First-principles data

[r2SCAN] trigonal Ga4NP2As in No. 156: formation energy = -0.32 eV per atom
[PBEsol] tetragonal Ba2PbGeO6 in No. 123: formation energy = -1.97 eV per atom
[r²SCAN+rVV10] orthorhombic C3H5Cl5NNb in No. 33: formation energy = -0.71 eV per atom
[PBEsol] orthorhombic ordered In0.5Ga0.5P0.5Sb0.5 in No. 47: formation energy = 0.21 eV per atom
[PET-MAD-S 1.6 (machine-learned potential)] triclinic ordered FrBr0.2Cl0.2I0.6 in No. 1, P1-ordered, unlike-pair fraction 40%: formation energy = -1.88 eV per atom
[r2SCAN] monoclinic Pd5Si2 in No. 15: formation energy = -0.60 eV per atom
[PBEsol] BaAgZn2 in R-3m: formation energy = -0.18 eV per atom
[MACE-MPA-0 (machine-learned potential)] trigonal Ta3Mn8Hg in No. 156: formation energy = -0.10 eV per atom
[r2SCAN] PbCd4Se5 in I4/mmm: formation energy = -0.63 eV per atom
[r2SCAN] tetragonal Hf2MoIn in No. 123: formation energy = -0.28 eV per atom
[WC] rhombohedral LiAg2BiCl6 in No. 146: formation energy = -1.10 eV per atom
[vdW-DF-cx] HfZrTi2As2 in Cmcm (remark: doubtful: it includes the strain energy of another functional's geometry): formation energy = -1.00 eV per atom
[r2SCAN] orthorhombic IrCo5Al6 in No. 65: formation energy = -0.62 eV per atom
[HSE06] TiHf2S3Se3 in R3 (remark: doubtful: it includes the strain energy of another functional's geometry): formation energy = -1.53 eV per atom
[r2SCAN] cubic Ba4Al6O12Te in No. 217: formation energy = -3.29 eV per atom
[r2SCAN] double perovskite barium magnesium tungstate in No. 225: formation energy = -3.05 eV per atom